formula, symmetry, case, method, substitution energy [eV]
Al4 In1 N8 Sc3, Cm, "Sn-for-Al substitution (Sn_Al) (site 4 of 4), on 1 of 8 sublattice sites", r²SCAN+D3(BJ), 4.25
Cu1 La3 S7 Si1, P63, "Bi-for-Si substitution (Bi_Si), on 1 of 4 sublattice sites", r²SCAN+D3(BJ)-ATM, 3.45
Ba2SrSeO6, Fm-3m, "As substituting for O, 1 in 24", r2SCAN, 7.13
Ni2 Si2 Zr1, I4/mmm, "Ir-for-Si substitution (Ir_Si), on 1 of 10 sublattice sites", r2SCAN, 1.81